compound  theory  remark  ΔE_rxn (species adsorbed separately) [eV]
the reaction NH2N* → NH2* + N* on Ni(111)  r²SCAN+rVV10//rev-vdW-DF2  not checked against measurements  -0.97